First-principles data

When Al2TeS2 (Cmc2_1) is calculated with HSEsol, the calculated min. direct gap is 3.09 eV, the crystal density is 3.26 g/cm3 and the energy above the convex hull of competing phases is 56 meV/atom.
When CsKI3 (I4/mmm) is calculated with r2SCAN+rVV10, the ΔHf is -1.4 eV per atom.